Simulation summary

[anisotropic Eliashberg theory in r2SCAN] rock-salt LaSe (space group Fm-3m): anisotropic Eliashberg Tc with the r2SCAN functional (incl. SOC correction, if any) = 0.7 K
[Boltzmann equation in the hybrid HSE06, with Sb's mass set to 74.9] Al3CuSb2Se2 (space group P-4m2), temperature: 300, grain: 20, mass of: Sb, mass: 74.9: κ_l,avg (grain size 20 nm, T = 300 K, BTE/HSE06, mass of one species changed) = 1.87 W m-1 K-1
[r²SCAN] AgCdAlTe3 (space group C2221), (510) surface (remark: perhaps lowered by a distortion): E_surf = 0.32 J m⁻²
[r2SCAN+U] SrCaCuP2O8 (space group P-1): net spin moment = 0.00 Bohr magnetons per atom
[r²SCAN] ZnLa6Si2 (space group P-62m): net spin moment = 0.00 Bohr magnetons per atom
[rev-vdW-DF2] PbSrLi2O4 (space group I-42m): crystallographic density D_x = 5.81 g/cm3, energy relative to competing phases = 28 meV per atom
[r2SCAN+rVV10] AlGaHgSe4 (space group I-4): r2SCAN phonon thermal conductivity in the a direction at room temperature from Boltzmann transport theory = 2.15 W m-1 K-1, lattice thermal conductivity along the b axis at room temperature (BTE, r2SCAN) = 2.15 W m-1 K-1, lattice thermal conductivity κ_L in the c direction at room temperature from the phonon BTE with the r2SCAN functional = 2.10 W m-1 K-1, phonon mean-free-path at a normalised accumulated thermal conductivity of 0.5 at room temperature (Peierls–Boltzmann equation, r²SCAN) = 78.6 nm, average lattice thermal conductivity κ_L at room temperature without isotope scattering (Boltzmann transport equation, r2SCAN) = 2.16 W m-1 K-1, four-phonon contribution to the total scattering rate of heat-carrying phonons at room temperature (BTE, r2SCAN) = 15.0 %
[AMSET without the carriers' screening of phonons (r2SCAN's bands fitted to HSE06's, with spin-orbit coupling)] ZnHgS2 (space group R3m): AMSET electron drift mobility at T = 900 K = 54 cm²/(V s), peak n-type thermoelectric power factor S²σ at 900 K from AMSET = 3.8 μW/(cm K²), thermoelectric power from AMSET for 10¹⁹ electrons/cm³ at 900 K = -207 μV K⁻¹, peak n-type ZT at 900 K with an assumed lattice thermal conductivity = 0.27, electron mobility μ_e at 900 K along the second-highest-mobility axis (AMSET) = 54 cm²/(V s), inverse electron lifetime due to polar phonons in the impurity-free crystal at 900 K = 178.3 per ps
[revTPSS] W5Al (space group Cmmm): cell volume per atom = 15.5 Å^3/atom
[r2SCAN+rVV10] SnAu2SeS2 (space group Cmc2_1), (100) face: ionization energy = 6.16 eV
[r²SCAN] Nb4ZnSi (space group P4/mcc): shear modulus = 107 GPa, E-modulus = 269 GPa
[r²SCAN] CuKTe2 (space group P2_1/c): heat of formation = -0.53 eV per atom
[r²SCAN] Ti5Si3 (space group P6_3/mcm), (10-11) face: E_surf = 2.36 J m⁻²
[r²SCAN] Hf3Si (space group P4_2/n): ratio of the two largest principal plasma energies (smaller/larger) = 0.55, solar-weighted absorptance of a planar surface = 45 %, light transmittance τ_v of a layer of thickness 10 nm under daylight illumination = 26 %, −Re(ε)/Im(ε) at a wavelength of 633 nm = 0.00, spectral reflectance at 633 nm = 54 %, polarization contrast in reflectance at 633 nm = 1 points
[HSE] CsMgPdF5 (space group Imma): calculated band gap = 3.02 eV
[r2SCAN with the gap of HSE06, with independent particles] MgGaO4B (space group Pnma): thin-film extinction coefficient (k) at λ = 193 nm = 0.04, refractive index n of the film at 193 nm = 1.99